Computed values

[r²SCAN] K2Al2P2S (C2/m, #12): mean distance from the K site to its 2 nearest neighbours = 3.115 Å